Crystal & Case & Theory & Smallest separation between an Br atom of the molecule and an H atom of an inhibitor [Å] & Δz of the precursor's Ti from the undisturbed layer's top heavy atom, positive above it [Å] & sum of the Bader net atomic charges over the adsorbed molecule [e] \\
\hline
pristine TiN(100) & TiBr4 adsorbed on a full inhibitor layer of aniline (bound by aniline → C6H6N* + ½ H2; 4.5 per nm²), less one molecule per cell,, 1.78 nm² cell & r²SCAN+rVV10 & 3.07 & 2.0 & -0.28 \\